First-principles data

r²SCAN on r²SCAN+rVV10 geometries predicts that a C atom (in C6H19GaN3; bonded to 3 H and N; C-N 1.44 Å; one of 4 alike) of reacted Ga(NMe2)3 (turned into C6H19GaN3 (with H from the slab, on O)) on α-cristobalite SiO2(101) surface with 4.9 single silanol groups per nm² (surface coverage 0.61 nm⁻²) (remark: other products may be lower) has a ground-state Bader charge of C of 0.38 e, an atoms-in-molecules (AIM) charge on C with the core vacancy present and its charge counted of -0.71 e, a Bader electrons gained by the adsorbate upon core-hole creation (overestimates the charge transfer) of 0.09 and a range of initial-state C 1s core-level shifts among like atoms (max − min) of 0.54 eV.